Simulation summary

When indium aluminum oxide (InAlO3) in Pm-3m, cubic (at the lattice parameters of YAlO3) is calculated with DFT (r2SCAN), the calculated energy band gap is 0.00 eV.
When cobalt silver arsenide (Co2Ag2As) in Cccm, orthorhombic is calculated with DFT (PBE), the net magnetic moment μ is 0.00 Bohr magnetons per atom.
We ran DFT (PBE) on the Nb-Ni compound NbNi in P4/nmm, tetragonal (P = 7.5 GPa) and found that its calculated energy band gap is 0.00 eV.
When Pt2Ni2GeSi3 in Pm, monoclinic (+1.6% [010] uniaxial strain) is calculated with RPBE, the strain energy is 1.243 meV atom⁻¹ and the σ_uniaxial (tensile > 0) is 1.654 GPa.
When the Nb-Mo compound NbMo in Cmmm, orthorhombic is calculated with DFT (LDA), the longest Nb–X distance (X = first-shell neighbor) is 2.759 Å.
We ran GLLB-SC on an ultrathin sheet of indium sulfide (InS) and found that its calculated energy band gap is 3.03 eV.
We ran DFT (r2SCAN) on a sheet of ZnSn3O4 (remark: doubtful) and found that its IP is 5.54 eV.
When AsGaSb2N4 in Pm, monoclinic (at the lattice parameters of AsGaAl2N4) is calculated with SCAN, the density of states within about 0.2 eV of the Fermi energy is 0.265 states/eV per atom.